First-principles data

At the r2SCAN-D4/SMD//B3LYP-D4 with no outer waters level, the aqueous half-reaction [Fe(OH)4]⁻ + H⁺ + e⁻ ⇌ [Fe(OH)3(H2O)]⁻ (remark: the same calculation in ωB97M-V/SMD missed its lab check; the method's mean absolute error on like measurements is 0.26 V) shows a standard-state reduction potential referenced to SHE of -0.61 V.
At the r2SCAN with HSE06 band edges level, the point defect Cr(i) in B-ditantalum pentoxide (remark: a lower state may be missing; a further charge may be stable; the carriers may be the host's own; a charge may not be stable) shows a max. stable charge state q of 6 e.
According to DFT-r2SCAN, a Zn atom (bonded to 5 O; to 4 O without the defect; 3.89 Å from the defect) at an O vacancy (charge +2; the missing O was bonded to 2 Ga and 1 Zn; nearest metals Zn at 1.9 Å, Ga at 2.1 Å, Ga at 2.7 Å, In at 3.6 Å and Ga at 3.8 Å) in amorphous form of InGaZnO4 (remark: such values missed their lab check; a learned potential made the glass; includes a lasting rearrangement of the glass; the sign means little, as η is near 1) has a ⁶⁷Zn quadrupolar coupling constant C_Q of 12.8 MHz and an EFG asymmetry parameter η of 0.96.
At the r2SCAN+rVV10 level, AlMe2Cl adsorbed on bare α-MoO3(010) (adsorbed without dissociation, 0.77/nm²) (remark: not checked against measurements; the gap nearly closes, so it's sensitive to the cell and method; at best metastable, as a reacted form is lower in r2SCAN+rVV10) shows a binding energy relative to ½ (Me2AlCl)2 in the gas phase (negative = more stable than the free molecule) of -0.19 eV.
At the transition-state theory on rev-vdW-DF2//r2SCAN+rVV10 (no better than guessing on published processes) level, the initial uptake of HfCl4 after the inhibitor N,N-dimethylaniline (100 Pa; a layer with a one-molecule gap in each cell wherever it stays) on clean W(110) surface versus an a-SiO2 surface with 4.1 OH groups per nm² (10 Pa precursor partial pressure) (remark: this method missed its lab check on sticking probabilities; first steps on ideal surfaces, not a film's selectivity; one patch of a glass that a learned potential made; the slab has a lower form; this approach missed its lab check on selectivity; uptake on W(110) may be too high) shows a log10 of the W(110)/SiO2 uptake rate ratio at 150 °C of 0.1, a log10 of the W(110)/SiO2 uptake rate ratio at 250 °C of 0.4 and a log10 of the W(110)/SiO2 uptake rate ratio at 350 °C of 1.0.
According to optB88-vdW on rev-vdW-DF2 geometries, an ordered monolayer of the amine C6H7N (R-NH2 → RNH2*, R = phenyl) on bare W(110) substrate (4.72 × 10¹⁴ molecules/cm², 2 per cell) (remark: this kind of calculation missed its lab check; such changes were mostly too negative; noisy by about 0.05 eV) has a ΔWF upon coating of -2.48 eV.
According to DFT-r2SCAN, Ti-doped wurtzite Al0.75Sc0.25N with Ti on 12.5% of cation sites and charge-compensating vacancies on 4.17% of cation sites (zero pressure, one Al28Sc12Ti6N48 SQS, single-domain state) (remark: the same calculation in r2SCAN+rVV10 missed its lab check; functionals disagree widely) has an effective d33,f of a film clamped by its substrate, along c of 23.83 pm/V.
At the r2SCAN + spin-orbit coupling level, Pd2Be in I4/mmm (r2SCAN structure) shows a specific Sharvin conductance, (001) plane of 0.752 ×10¹⁵ S/m², a specific Sharvin conductance, (100) plane of 0.850 ×10¹⁵ S/m², a specific Sharvin conductance, (110) plane of 0.842 ×10¹⁵ S/m², a specific Sharvin conductance, (101) plane of 0.826 ×10¹⁵ S/m² and a specific Sharvin conductance, (111) plane of 0.845 ×10¹⁵ S/m².
At the RPBE on r2SCAN geometries level, Li substituting for Ir at the unstable stacking fault for 1/6[11-2] slip on (111) in iridium in Fm-3m (remark: not checked against measurements) shows a segregation energy at the site closest to the fault plane (negative = bound) of -0.118 eV.
According to RPBE//r2SCAN+rVV10, the etch step (*N)3Si(NH2) + HF(g) → (*N)3SiF + NH3(g) (HF replacing NH2, with a neighbouring group of the surface as the proton's relay) on β-Si3N4(10-10) with 4.5 NH2 and 4.5 NH per nm² (1.32 nm² cell) (remark: r2SCAN+rVV10 missed its lab check on barriers; a higher saddle may lie on the way; the saddle covers only part of the step) has a ΔE‡ relative to the adsorbed reactants of 0.79 eV, an ETS (relative to separated reactants) of 0.27 eV and a backward activation energy Ea,b (adsorbed products as reference) of 1.48 eV.
According to harmonic transition-state theory on rev-vdW-DF2, the reaction Ni(acac)* + H* → Ni* + Hacac* on Si-terminated NiSi2(111) (Hacac: acetylacetone (enol), acac: acetylacetonate) (remark: this method missed its lab check on barriers; the barrier may be far too high, as the path may not begin at the reactant's lowest pose; only an estimate, as no saddle converged) has a 200 °C forward rate constant per site at unit coverages, log10(k/s⁻¹) of -2.0, a 300 °C forward rate constant per site at unit coverages, log10(k/s⁻¹) of 1.0, a 400 °C forward rate constant per site at unit coverages, log10(k/s⁻¹) of 3.0 and a log10 of the reverse rate constant in s⁻¹ at 300 °C, per site at unit coverages of 5.3.
At the HSE06-D3//r2SCAN+rVV10 level, W(CO)6 on rutile TiO2(110) with a chlorinated surface of 2.6 terminal and 2.6 bridging Cl per nm² (adsorbed without dissociation, 0.87/nm²) (remark: not checked against measurements; depends on the slab's thickness) shows a ΔE_ads (negative means binding) of -1.06 eV.
According to HSE06+rVV10 on r2SCAN+rVV10 geometries, single Sc atom on Se-deficient freestanding monolayer 1H-WSe2, one Se atom removed from the top surface (adatom arriving from the upper side, at its relaxed position, 80-atom periodic layer) has an energy of the highest occupied state referenced to the atom-side vacuum level of -4.89 eV and a lowest unoccupied molecular orbital (LUMO) energy with respect to the vacuum on the atom's side of the sheet of -3.83 eV.
At the HSE06 + transition-state theory with r2SCAN prefactors level, H_i defect in amorphous In-Ga-Zn oxide, cation ratio In:Ga:Zn = 1:3:6 (number of atoms: 154, sample index: 1) (remark: a learned potential made the glass; the activation energy is too high, to judge by measurements) shows a log10 of the defect diffusivity in cm²/s, charge +1, 100 °C of -17.6, a log10 of the defect diffusivity in cm²/s, charge +1, 200 °C of -14.1, a log10 of the defect diffusivity in cm²/s, charge +1, 300 °C of -11.9 and a log10 of the defect diffusivity in cm²/s, charge +1, 400 °C of -10.4.
According to rev-vdW-DF2, the reaction Ru(acac)* → Ru* + acac* on Ru(10-11) (acac: acetylacetonate) (remark: the barrier may be too low, as DFT didn't follow the whole path) has a length of the breaking Ru-O bond in the transition state of 3.27 angstrom, a TS imaginary mode frequency with a frozen slab (absolute value) of 89 cm⁻¹, a net Bader charge of the adsorbate at the transition state of -1.10 e and a zero-point vibrational energy correction to the forward reaction barrier of -0.04 eV.
At the harmonic transition-state theory on rev-vdW-DF2 level, the reaction Ru(Me-amd)(CO)2* → Ru(Me-amd)(CO)* + CO* on Al-terminated RuAl(100) (Me-amd: N,N'-dimethylacetamidinate) (remark: this method missed its lab check on barriers; the saddle has no imaginary mode on a rigid slab; the barrier may be too low, as DFT didn't follow the whole path) shows a base-10 logarithm of the forward reaction rate constant in s⁻¹ at 200 °C of -2.7, a base-10 logarithm of the forward reaction rate constant in s⁻¹ at 300 °C of 0.1, a base-10 logarithm of the forward reaction rate constant in s⁻¹ at 400 °C of 2.0 and a log10 of the reverse rate constant in s⁻¹ at 300 °C, per site at unit coverages of 5.2.
According to ωB97X-D3(BJ), gaseous HfH2F2⁺ (doublet, rearranged, cation of: difluorodihydridohafnium) has a shortest Hf–H distance of 2.401 angstrom and a shortest Hf–F distance of 1.844 angstrom.
According to r2SCAN + spin-orbit coupling, cubic rhenium(VI) oxide in Pm-3m (cell and coordinates from the r²SCAN meta-GGA) has a specific Sharvin conductance, (001) plane of 0.491 ×10¹⁵ S/m², a specific Sharvin conductance, (110) plane of 0.565 ×10¹⁵ S/m² and a specific Sharvin conductance, (111) plane of 0.597 ×10¹⁵ S/m².
At the transition-state theory with Eckart tunneling on PW6B95-D3(BJ)//ωB97X-D3(BJ) level, the gas-phase abstraction reaction of MoCl4 with CH3 to give MoCl3 and CH3Cl (remark: not checked against measurements) shows a log10 rate constant (cm3 molecule-1 s-1, 100 °C, high-P limit) of -16.2, a log10 rate constant (cm3 molecule-1 s-1, 200 °C, high-P limit) of -15.4, a log10 rate constant (cm3 molecule-1 s-1, 300 °C, high-P limit) of -14.8 and a log10 rate constant (cm3 molecule-1 s-1, 400 °C, high-P limit) of -14.4.
According to HSE06 (relaxed in HSE06), chlorine incorporated in place of oxygen in an amorphous In-Zn-O network (In-to-Zn ratio of 5 to 1) (at an O site originally bonded to Zn at 2.04 Å, In at 2.27 Å, In at 2.32 Å, In at 2.43 Å, In at 2.53 Å, Fermi level at the conduction band minimum, against ½Cl2 and ½O2) (remark: a learned potential made the glass; not checked against measurements; one site in one model) has an E^f (q = +1) of 1.02 eV and an E^f (q = -1) of 3.24 eV.
According to DFT-r2SCAN, an In atom (neighbours O at 2.06, 2.16, 2.17, 2.26, 2.32 and 2.55 Å; nearest metal Zn at 3.23 Å; 5.55 Å from the defect) at an O vacancy (charge +1; the missing O was bonded to 1 In, 1 Ga and 1 Zn; nearest metals In at 2.1 Å, Zn at 2.2 Å, Ga at 2.5 Å, Zn at 3.4 Å and Zn at 3.5 Å) in non-crystalline In–Ga–Zn oxide with [In]:[Ga]:[Zn] = 2:1:2 (remark: not checked against measurements; a learned potential made the glass; it may ionize in a larger cell; this method's Ga and In couplings were 30 to 70% too small in two measured radicals; the isotropic part lacks core polarization; this form is never the stable one in HSE06) has an a_iso(¹¹⁵In) of 112 MHz, a smallest-magnitude principal value of the ¹¹⁵In hyperfine tensor of 110 MHz, a principal hyperfine parameter Aii of ¹¹⁵In (second largest in magnitude) of 111 MHz and a largest-magnitude principal value of the ¹¹⁵In hyperfine tensor of 116 MHz.
At the LAK + Boltzmann transport with a constant mean free path level, CaAuBi in F-43m (r2SCAN structure) (remark: the same calculation in r2SCAN missed its lab check; without dispersion, so weakly bound layers or chains may lie too far apart) shows an apparent charge-carrier density from the modulus of the mean Hall constant at 295 K of 0.0496 ×10²² cm⁻³ and a Hall mobility at 295 K divided by the mean free path in nm of 9.21 cm²/Vs.
At the ωB97M-V/SMD//B3LYP-D4 with 12 explicit outer waters and a learned potential's vibrations level, the aqueous conversion of [Cu(C2H7NO)(H2O)]⁺ (linear, singlet, ligand bound by 1 amine N, protonated at alcohol O) to [Cu(C2H7NO)(H2O)]⁺ (T-shaped, singlet, ligand bound by 1 alcohol OH and 1 amine N, protonated at coordinated alcohol O) (ligand, in any protonation state: ethanolamine) (remark: not checked against measurements; unsure by about 10 kJ/mol) shows a standard ΔG at 25 °C of 10.0 kJ mol⁻¹.
According to DFT-HSE06, a vacancy of Si in zinc-blende SiGe in F-43m (an ordered alloy, charge +1, spin 1/2, about C3v symmetry, nucleus: Ge with 3 Si at 2.41 Å, with the most spin) (remark: sensitive to the k-mesh; rough, as it's sensitive to the k-mesh; the isotropic part lacks core polarization) has a ⁷³Ge hyperfine principal value A1 (ordered by increasing magnitude) of -162 MHz, an intermediate-magnitude principal value of the ⁷³Ge hyperfine tensor of -162 MHz and a largest-magnitude principal value of the ⁷³Ge hyperfine tensor of -222 MHz.
According to optB88-vdW//rev-vdW-DF2, Co(0001): cyclo[C(CH2CH3)CH2CH2CH2CH2]* → cyclo[C(CH2CH3)CH2CH2CH2CH]* + H* (remark: the same calculation in rev-vdW-DF2 missed its lab check) has an activation energy from the adsorbed reactant of 0.35 eV.
At the ωB97X-D3(BJ) level, gaseous HfF3⁻ (singlet, anion of: hafnium trifluoride) shows a centre-to-ligand Hf–F distance of 1.947 angstrom and a F–Hf–F interatomic angle of 120 degrees.
According to rev-vdW-DF2, CH3CNHCH3/Rh(111) has a total net Bader charge summed over the adsorbate atoms of -0.04 e, a change in work function due to adsorption of one adsorbate per 1.01 nm² of -1.08 eV and a highest harmonic vibrational frequency of the adsorbate of 3279 cm⁻¹.
According to DFT-r2SCAN, the 12 non-hydroxyl O atoms (those within 4 Å of the defect) at interstitial H (charge -1; as a hydroxyl; nearest metals Zn at 2.3 Å, Ga at 2.4 Å, Zn at 2.7 Å, In at 2.8 Å and Ga at 2.8 Å) in non-crystalline In–Ga–Zn oxide with [In]:[Ga]:[Zn] = 3:1:2 (remark: not checked against measurements; a learned potential made the glass; it may ionize in a larger cell; metals trap two of the electrons, and in HSE06 such forms are almost never as stable as charge +1; includes a lasting rearrangement of the glass; without the cell's charged background, about 0.2 eV higher per unit of positive charge) has a mean O 1s binding energy shift in the initial-state approximation, relative to the same atoms without the defect of 0.07 eV.
At the PBEsol on HSE06 geometries level, the Mg(In)–V(O) complex in bixbyite diindium trioxide (charge +2, spin 1/2, on the In site with 6 O at a mean 2.19 Å, about C1 symmetry, nucleus: In with 5 O at 2.10 to 2.21 Å, 2.61 Å from the atom with the most spin) (remark: the isotropic part lacks core polarization) shows a ¹¹⁵In isotropic hyperfine constant of -95.8 MHz and a ¹¹⁵In dipolar hyperfine coupling T (A∥ = A_iso + 2T) of 1.39 MHz.
At the ωB97M-V//ωB97X-D3(BJ) level, anion dissociation (MoCl(CO)⁻ → Mo(CO)⁻ + Cl, gas phase) (remark: not checked against measurements; a ground state's spin is unsure; spin-contaminated) shows a 0 K dissociation energy of 5.32 eV.
At the transition-state theory on r2SCAN+rVV10 level, the reaction MoF6 → MoF5* + F* at a full inhibitor layer of acetylacetone (enol) (bound by Hacac → C5H7O2* + ½ H2; 3.4 per nm²), less one molecule per cell, on bare TiN(100) surface (1.78 nm² surface unit cell, gas-phase pressure of 10 Pa) (remark: not checked against measurements; its electronic state is in doubt; other bonds change too; the product can fall back, so it assumes a further step that takes 1 s; with estimated vibrations) shows a log10 of the net rate per site in s⁻¹ at 250 °C, ignoring competing reactions of 0.6, a log10 of the net rate per site in s⁻¹ at 400 °C, ignoring competing reactions of 0.7 and a log10 of the net rate per site in s⁻¹ at 550 °C, ignoring competing reactions of 0.8.
According to DFT-PBEsol, the band of the rock of CH3 bonded to C (mixed with the N-C stretch of CH3 bonded to N; the lower in wavenumber of 2 such; one mode per cell) at the reacting site after the step Si-H* + Hf(NEtMe)4 → Si-NEtMe* + HfH(NEtMe)3 on H-saturated Si(100)-2×1 (two H per dimer, one on each Si) (in-plane cell area of 1.2 nm²) (remark: the product may have lower forms) has a harmonic frequency ω of 1000 cm⁻¹.